According to LC-ωPBE-D3(BJ)/SMD//B3LYP-D4 with no outer waters, the aqueous conversion of [Fe(C2H6O7P2)(OH)(H2O)3] (octahedral, sextet, ligand bound by 2 phosphoryl O, protonated at alcohol O and phosphoryl O ×2) to [Fe(C2H5O7P2)(H2O)4] (octahedral, sextet, ligand bound by 2 phosphoryl O, protonated at alcohol O and phosphoryl O) (balanced by liquid water; ligand, in any protonation state: 1-hydroxyethane-1,1-diphosphonate) (remark: not checked against measurements) has a standard Gibbs energy change at 25 °C of 11.7 kJ/mol. At the LC-ωPBE-D3(BJ)/SMD//B3LYP-D4 with no outer waters level, the aqueous conversion of [Zr(NO2)(OH)3(H2O)2] (distorted octahedral, singlet, ligand bound by 1 O) to [Zr(NO2)(OH)3(H2O)3] (capped octahedral, singlet, ligand bound by 1 O) (balanced by liquid water; ligand, in any protonation state: nitrite) (remark: not checked against measurements) shows a standard Gibbs energy change at 25 °C of 32.5 kJ/mol. According to r2SCAN-D4/SMD//B3LYP-D4 with no outer waters, the aqueous conversion of [Ru(OH)4(H2O)2] (octahedral, triplet) to [Ru(OH)4(H2O)2] (octahedral, singlet) (remark: not checked against measurements) has a standard Gibbs energy change at 25 °C of 35.5 kJ/mol. At the r2SCAN-D4/SMD//B3LYP-D4 with no outer waters level, the aqueous conversion of [Ga(OH)3(H2O)2] (trigonal bipyramidal, singlet) to [Ga(OH)3(H2O)] (tetrahedral, singlet) (balanced by liquid water) (remark: not checked against measurements) shows a standard Gibbs energy change at 25 °C of -4.4 kJ/mol.